Calculated properties

With PBE0@PBE, we obtain for the (100) surface of Si2CN4 in Aea2 (13.8 Å film) a calculated electronic band gap of 5.9 eV.
With rigid-ion Morse (force field), we obtain for MgSiO3 in R3c an incompressibility of 208 GPa. Experiment gives MgSiO3 (Ca-poor pyroxene) a bulk modulus of 108 GPa (adiabatic).
With RPBE, we obtain for the (11-20) surface of rhombohedral LaGaO3 in R-3c (8.4 Å film) an ionization energy of 5.8 eV.
Calculations on a (0001) film of Ga (~12 Å thick, outermost Ga replaced by Al) with DFT-PBEsol yield a calculated electronic band gap of 0.0 eV.
With DFT-PBEsol, we obtain for monoclinic ZrLi2O3 in No. 15 an average nearest-neighbor distance around Zr (CN = 6) of 2.094 Å.
With DFT (LDA), we obtain for hexagonal SiC in No. 194 a mean density of states in a window of roughly ±0.2 eV centred on E_F of 0.107 states/eV per atom.
With DFT-r2SCAN, we obtain for cubic PbZn3 in No. 221 a mean density of states in a window of roughly ±0.4 eV centred on E_F of 0.384 states/eV per atom.
With DFT (LDA), we obtain for Sn_In (next to 1 As and 3 P) in monoclinic GaIn2AsP2 in No. 9 (8.33% Sn-doped) a calculated energy gap between occupied and unoccupied states of 0.000 eV.
Calculations on rhombohedral ordered AlP0.5As0.5 (11-20) in No. 160 (7.9 Å thick) with RPBE (remark: doubtful: it includes the strain energy of another functional's geometry) yield a surface energy of 0.7 J m⁻².
Calculations on tetragonal CsHF2 (100) (15.3 Å thick) with DFT-r2SCAN yield an ionization energy of 7.9 eV.
Calculations on V_Pt^0 in tetragonal PtLi2H4 in No. 139 (28-atom cell, chemical potentials of the pure elements) with DFT-PBE (remark: doubtful: it includes the strain energy of another functional's geometry) yield a formation enthalpy of 2.7 eV.
Calculations on a sheet of monoclinic ordered W0.5Mo0.5S2 in No. 8 (1 ML) with PBE+D3(BJ) (remark: doubtful) yield an effective mass of electrons of 0.45 m₀.
With DFT-PBE, we obtain for rhombohedral VAlC2 (11-20) in No. 160 (4.9 Å thick) an ionization energy of 4.0 eV.
With MACE-MPA-0 (machine-learned potential), we obtain for cubic SnZrBa2O6 in No. 225 an aggregate compressional wave velocity V_P of 6.263 km/s, a transverse wave speed c_T in a polycrystalline solid of 3.606 km/s and a Debye temperature Θ_D from the average sound velocity of 483.3 K.
Calculations on V_N^0 (site 2 of 8) in monoclinic ordered Si1.5Ge1.5N4 in No. 6 (28-atom cell, chemical potentials of the pure elements) with DFT-r2SCAN (remark: doubtful) yield a formation enthalpy of 4.7 eV.
Calculations on orthorhombic CdZn2O3 (100) in No. 36 (5.1 Å thick) with DFT-PBE yield an ionization energy of 6.4 eV.
Calculations on the (010) surface of RhMnS4 in P21/c (5.5 Å film) with DFT-PBEsol (remark: doubtful) yield a mean density of states in a window of roughly ±0.2 eV centred on E_F of 0.578 states/eV per atom.
With DFT (LDA), we obtain for the (100) surface of Y2Sc2InN5 in C2/m (14.3 Å film) a work function φ of 3.6 eV.
Calculations on the (110) surface of Ta2O5 in Cmmm (11.1 Å film) with DFT-r2SCAN yield an EA of 4.0 eV. Measurements on Ta2O5 (phase not stated) find an electron affinity of 3.3 eV.
Calculations on rhombohedral ZnSiN2 in No. 160 with PBE+D3 yield a hole effective mass m_h* harmonically averaged over directions of 0.535 m₀.
With revPBE, we obtain for A-type Y2O3 in No. 164 a calculated E_g (direct) of 4.548 eV. Experimentally, Y2O3 (Ia-3) has a band gap of 5.6 eV (approximate).
With DFT-PBEsol, we obtain for orthorhombic B3NP2 (100) in No. 44 (9.0 Å thick) an EA of 4.7 eV.
Calculations on rhombohedral Al2In3NAs4 in No. 160 with DFT-PBEsol yield an enthalpy of formation of -0.1 eV/atom.
With DFT-PBEsol, we obtain for Pb_Al in AlN (+1% equibiaxial strain parallel to (0001), Pb doping level 6.25%) an a-axis lattice constant of 3.138 Å, a length of lattice vector c of 5.085 Å, an average of the 4 shortest interatomic distances from the doping site of 2.252 Å and a ΔV/V (per-atom volumes) of 2.533 %.